First-principles data

Calculations on the initial uptake of methoxo(methyl)bis(methylcyclopentadienyl)hafnium after the inhibitor bis(dimethylamino)dimethylsilane (100 Pa; a full layer wherever it stays) on Cu(111) (clean) vs. a-SiO2 (4.1 OH nm⁻²) (precursor at 10 Pa) with transition-state theory on r2SCAN+rVV10 (no better than guessing on published processes) (remark: this method missed its lab check on sticking probabilities; first steps on ideal surfaces, not a film's selectivity; one patch of a glass that a learned potential made; the limits are for a further step that takes 1 s or no time; the reference surface relaxed to a lower form; the slab has a lower form; this approach missed its lab check on selectivity; uptake on Cu(111) may be too high; uptake on SiO2 may be too high) yield a lower bound on log10(r_uptake on Cu(111) / r_uptake on SiO2) at 150 °C of 8.7, a lower bound on log10(r_uptake on Cu(111) / r_uptake on SiO2) at 250 °C of 6.5, a lower bound on log10(r_uptake on Cu(111) / r_uptake on SiO2) at 350 °C of 5.3, an upper limit of log10(R_Cu(111)/R_SiO2) for uptake at 150 °C of 13.9, an upper limit of log10(R_Cu(111)/R_SiO2) for uptake at 250 °C of 11.6 and an upper limit of log10(R_Cu(111)/R_SiO2) for uptake at 350 °C of 9.6.